[MGGAC] Ag3Yb5 (Fmmm, #69), neutral N interstitial, 32-atom cell: density of states within about 0.4 eV of the Fermi level = 0.526 states/eV per atom
[HSE06] AlCo2Zr2 (P4/mbm, #127), (100) surface, 13.7 Å film (remark: doubtful: it includes the strain energy of another functional's geometry): surface energy = 2.04 J/m²
[HSE06] D022 Pd3Ta, Ta-site Cd, 1 in 9 (remark: doubtful: it includes the strain energy of another functional's geometry): substitution energy = 0.79 eV
[r2SCAN+D4] HgBi2 (P-3m1), (10-10) surface, 7.8 Å film (remark: doubtful): work function = 4.17 eV
[LDA] ordered CoGa0.8Al0.2 (P4/mmm, #123), (101) surface, 11.1 Å film (remark: doubtful: it includes the strain energy of another functional's geometry): surface energy = 3.05 J/m²
[MS-B86bl] Sn2GaSb (I-42d, #122), (110) surface, 9.0 Å film: work function = 4.12 eV
[r2SCAN+rVV10] LaFeSi3 (I4mm), (100) surface, 6.2 Å film (remark: doubtful: the cells may be in different spin or electronic states, so their differences needn't come from the stated change): work function = 3.90 eV
[r2SCAN] AlIn4P4Sb (I-4m2, #119), (100) surface, 4.2 Å film: electron affinity = 3.52 eV